First-principles data

Within r2SCAN, KMnZnAs<sub>2</sub> [I-4m2, tetragonal] is found to have a shear modulus G of 19 GPa and a Young's modulus E of 47 GPa.